With LDA, we obtain for the Cd<sub>Sn</sub> defect (site 1 of 2) in Ag1 Cu4 Ni8 Sn3 (#47) (1 in 6) a DOS near E<sub>F</sub> (about ±0.4 eV) of 0.524 states/eV per atom.
With LDA, we obtain for Mo1 Nb1 Pt2 Si6 W1 (#8) a DOS near E<sub>F</sub> (about ±0.4 eV) of 0.475 states/eV per atom.
With HLE17, we obtain for the Pd<sub>Ag</sub> defect (13-fold site) in Ag3 Ca2 Sc1 (#123) (16.7% Pd) (remark: doubtful: the k-mesh, or the interpolation on it, may be too coarse) a DOS near E<sub>F</sub> (about ±0.4 eV) of 0.798 states/eV per atom.
Calculations on O substituting for N (next to 4 Hf, 1 Mo and 1 Ti) in Hf2TiMoN2 (Amm2) (1 in 8) with mBEEF yield a DOS near E<sub>F</sub> (about ±0.4 eV) of 0.531 states/eV per atom.